1. Hf2S4Se2Sn in P3m1, No. 156: HSE06+D3 lattice parameter a 3.674 Å, c lattice constant 18.48 Å, density 5.856 g/cc, mean distance to the closest neighbouring atom 2.572 Å, shortest S nearest-neighbour distance 2.532 Å, longest S–neighbour distance in the first coordination sphere 2.568 Å
2. CrMn2Pd in Fm-3m: GGA-PBEsol (remark: doubtful) calculated electronic band gap 0.00 eV
3. AgS2Sc in P3m1, No. 156: MACE-MPA-0 (machine-learned potential) C44 13.69 GPa, polycrystalline Poisson's ratio ν (Hill average) 0.361, aggregate compressional wave velocity VP 4.769 km/s, polycrystalline transverse sound velocity 2.225 km/s, Debye temperature derived from elastic moduli 269.2 K
4. Cu3O12W4Y in Im-3, No. 204: SevenNet-l3i5 (machine-learned potential) mean atomic volume 11.7 Å3/atom
5. Mg2MnCdSeTe3 in Pm: HSE (remark: not the ground state) E_f -0.91 eV per atom
6. Ge4SSeSn4Te6 in Pm, No. 6: GGA-PBEsol (remark: doubtful: the gap is so narrow that the bands may be inverted) harmonic average of the effective mass of holes over crystal directions 0.098 mₑ
7. C8Si4TaTi3 in R3m, No. 160: r²SCAN+SOC D(E) averaged from about 0.4 eV below to about 0.4 eV above EF 0.163 states/eV per atom
8. IrNi3Ti4 in R-3m, No. 166: optB88-vdW (remark: doubtful: it includes the strain energy of another functional's geometry) E_f -0.53 eV per atom
9. MnSbSr in P4/nmm, No. 129, at 4.5 GPa: GGA-PBEsol compression modulus 68 GPa
10. AlBMnO6Sn in R3, No. 146: r²SCANh largest local spin magnetic moment μ_spin 4.537 μB
11. ScTi4Mg5 in P4/mmm: GGA-PBEsol spin polarization around the Fermi energy -5.60 %
12. Lu2SSe2 in C2/m, No. 12, Immm order: SevenNet-l3i5 (machine-learned potential) mean atomic volume 26.3 Å3/atom